DFT results

CaBiS2F [P4/nmm], sheet, 2 layers by PBEsol+D3(BJ) -> orientationally averaged effective hole mass (harmonic average) 0.083 m_0
4H-SnS2 [P63mc], sheet, 2 layers by PBE+D3(BJ) -> orientationally averaged effective hole mass (harmonic average) 0.475 m_0
In2Ga2SSe3 [Cm], sheet, 1 layer by PBE+D3(BJ) (remark: doubtful) -> orientationally averaged effective hole mass (harmonic average) 3.689 m_0
W2Se3Te [Pmn21], sheet, 2 layers by DFT (r2SCAN) -> orientationally averaged effective hole mass (harmonic average) 0.469 m_0
Al7P3Sb3As [P1] by DFT (PBE) -> orientationally averaged effective hole mass (harmonic average) 0.304 m_0, enthalpy of mixing ΔH_mix from the C2 end members Al7P3As4 and Al7P3Sb4 4.834 meV/atom
ordered W0.5Mo0.5O2 [Cm] by PBE+D3(BJ) -> orientationally averaged effective hole mass (harmonic average) 0.475 m_0
ordered Sn0.5Si0.5O2 [Pmn21] by DFT (PBEsol) -> orientationally averaged effective hole mass (harmonic average) 1.546 m_0, highest zone-center phonon frequency of the computed cell 863.2 cm^-1
MoSeTe [R3m] by DFT (r2SCAN) -> orientationally averaged effective hole mass (harmonic average) 0.998 m_0
NaLi2Rh3O6 [C2/m] by DFT (r2SCAN) (remark: doubtful) -> orientationally averaged effective hole mass (harmonic average) 3.259 m_0
Pb2ZrTiO6 [Pmm2] by DFT (PBE) (remark: doubtful) -> orientationally averaged effective hole mass (harmonic average) 0.572 m_0
WMoS2Se2 [Pm], sheet, 1 layer by r²SCAN+D3(BJ) -> orientationally averaged effective hole mass (harmonic average) 0.489 m_0
SrPbHfTiO6 [Pmm2] by DFT (PBEsol) -> orientationally averaged effective hole mass (harmonic average) 0.539 m_0, highest zone-center phonon frequency of the computed cell 799.8 cm^-1
ordered In0.5Ga0.5Se [Cm], sheet, 2 layers by vdW-DF2 -> orientationally averaged effective hole mass (harmonic average) 2.114 m_0
GaTeCl [Pnnm] by r²SCAN+D3(BJ) -> orientationally averaged effective hole mass (harmonic average) 0.368 m_0
Sb2SeTe2 [R3m], sheet, 1 layer by rev-vdW-DF2 -> orientationally averaged effective hole mass (harmonic average) 0.325 m_0
LaY2LuO6 [Cm] by DFT (PBE) (remark: doubtful) -> orientationally averaged effective hole mass (harmonic average) 1.134 m_0
Ba3SrZr4O12 [Pm] by DFT (PBE) (remark: doubtful) -> orientationally averaged effective hole mass (harmonic average) 2.074 m_0
Ce3ZrO8 [Pm-3m] by DFT (r2SCAN) -> orientationally averaged effective hole mass (harmonic average) 2.015 m_0, G_VRH 83.60 GPa, modulus of elasticity (Hill average) 220.9 GPa, highest zone-center phonon frequency of the computed cell 612.2 cm^-1, Hill-averaged Poisson ratio 0.321, vL (polycrystal) 6.770 km/s
HfZrO4 [C2/m] by rev-vdW-DF2 (remark: doubtful) -> orientationally averaged effective hole mass (harmonic average) 2.565 m_0
MgGe5O6 [Pmm2] by rVV10 -> orientationally averaged effective hole mass (harmonic average) 1.228 m_0, highest zone-center phonon frequency of the computed cell 564.1 cm^-1
ordered ZnSe0.5Te0.5 [P3m1] by DFT (LDA) -> orientationally averaged effective hole mass (harmonic average) 0.204 m_0, G_VRH 27.08 GPa, modulus of elasticity (Hill average) 70.83 GPa, elastic constant C11 99.07 GPa, elastic constant C12 45.27 GPa
SnHfO3 [R-3], sheet, 1 layer by rev-vdW-DF2 -> orientationally averaged effective hole mass (harmonic average) 1.639 m_0
Na6AsPSe8 [P-4] by DFT (PBEsol) -> orientationally averaged effective hole mass (harmonic average) 0.744 m_0, G_VRH 7.69 GPa, modulus of elasticity (Hill average) 20.74 GPa, highest zone-center phonon frequency of the computed cell 419.7 cm^-1, enthalpy of mixing ΔH_mix from the P-421c end members Na3AsSe4 and Na3PSe4 0.210 meV/atom
Pd3P2S8 [P-3m1], sheet, 3 layers by DFT (LDA) -> orientationally averaged effective hole mass (harmonic average) 1.197 m_0